Simulation summary

When a surface Ti atom (bonded to 8 Si, and to O of the adsorbate; level with the adsorbate-free surface's top heavy atom; one of 2 alike) beside intact adsorbed SO2 on bare C54-TiSi2(001) (coverage 0.64 per nm²) is calculated with r2SCAN ΔSCF on r2SCAN+rVV10 geometries (remark: its lab check passed, but had no case like this; the thin slab distorts; the surface is metastable, as it has a lower form; at best metastable, as a reacted form is lower), the E_B(Ti 2p3/2) − E_B(substrate Ti 2p3/2) is 0.55 eV, the Ti 2p3/2 initial-state shift vs. the substrate line is 0.90 eV and the final-state (screening) contribution to the Ti 2p3/2 binding energy shift from the substrate line is -0.35 eV.
We ran r2SCAN ΔSCF on r2SCAN+rVV10 geometries on a Ti atom (in C7H13N2Ti; bonded to 2 N and 5 C, and to N of the surface) of the adsorbed product of the step N-Ti(C5H5)(NMe2)2* + NH3 → N-Ti(C5H5)(NH2)(NMe2)* + HNMe2 (earlier: TiCp(NMe2)3 binds at N-H and loses NMe2 as HNMe2) on TiN(111) with NH adsorbed at 100% of the lattice positions that the next N atoms would occupy (θ = 1.08 nm⁻²) (remark: not checked against measurements; an idealized termination; the product may have lower forms; less sure for a transition metal in a compound) and found that its core-level Ti 2p3/2 binding-energy shift (relative to Ti bonded to 3 N and 5 C in gaseous TiCp(NMe2)3, after adding the adsorbate-free surface's work function) is -2.50 eV, its initial-state part of the Ti 2p3/2 shift (relative to Ti bonded to 3 N and 5 C in gaseous TiCp(NMe2)3, after adding the adsorbate-free surface's work function) is 0.09 eV and its final-state (screening) part of the Ti 2p3/2 shift (relative to Ti bonded to 3 N and 5 C in gaseous TiCp(NMe2)3, after adding the adsorbate-free surface's work function) is -2.59 eV.